r²SCAN gives a neutral Rb vacancy in Cs3RbCu2P2 in Pm (32-atom cell) (remark: doubtful: the moment doesn't fit the electron count, so bands are partly filled on this k-mesh) a net spin moment of the cell of 0.784 μB and a largest spin moment on one atom of 0.042 μB.
HSE06 predicts that Cu₂CdGeS₃Se in Cm, No. 8 has a shortest distance between two atoms of 2.243 Å.